Calculated properties

r2SCAN+rVV10 run on SbAs3S6 [Pc] finished: calculated bandgap energy = 1.93 eV
r2SCAN, of the electrons alone, at long wavelengths run on InVO4 [I41/amd] finished: index of refraction (n) = 2.108, optical anisotropy Δn = 0.136